Simulation summary

r²SCAN+rVV10 gives monoclinic Al2O4Sr in No. 4 a cohesive energy per atom of 6.33 eV atom⁻¹.
In experiments on BaTe (Fm-3m), the cohesive energy is 707 kJ/mol, or 3.66 eV per atom (heats of formation). r²SCAN+rVV10 predicts that NaCl-type BaTe has a cohesive energy per atom of 4.48 eV atom⁻¹.
Experimentally, Ni3S2 (R32) has a cohesive energy of 4.3 eV per atom. r2SCAN meta-GGA predicts that Ni3S2 in R32 has a cohesive energy per atom of 4.38 eV atom⁻¹.
RPA predicts that orthorhombic ClFeO in No. 59 (at the r2SCAN+U+rVV10 geometry) has a cohesive energy per atom of 4.03 eV atom⁻¹.
r2SCAN meta-GGA gives Fe3Al in Fm-3m a cohesive energy per atom of 4.54 eV atom⁻¹.
r2SCAN meta-GGA predicts that tetragonal Ge2Hf3 in No. 127 has a cohesive energy per atom of 6.18 eV atom⁻¹.
r2SCAN meta-GGA gives chalcopyrite CdSnAs2 in I-42d a cohesive energy per atom of 2.70 eV atom⁻¹.
r2SCAN meta-GGA predicts that monoclinic CeP2S7Tl2 in No. 14 has a cohesive energy per atom of 3.88 eV atom⁻¹.
Experiment gives Mn3O4 (I41/amd) a cohesive energy of 3226.6 kJ/mol (298.15 K, atomisation enthalpy at 298 K). r²SCAN+rVV10 predicts that tetragonal Mn3O4 in No. 141 has a cohesive energy per atom of 5.24 eV atom⁻¹.
As measured, SeZn (F-43m) has a cohesive energy of 125 kcal/mol, or 2.71 eV per atom. r²SCAN+rVV10 gives zinc-blende SeZn a cohesive energy per atom of 3.02 eV atom⁻¹.
Experiment gives Se (P3221) a cohesive energy of 56.7 kcal/mol. r2SCAN meta-GGA gives trigonal Se a cohesive energy per atom of 2.53 eV atom⁻¹.
r2SCAN meta-GGA predicts that orthorhombic B4Mn3 in No. 71 has a cohesive energy per atom of 5.30 eV atom⁻¹.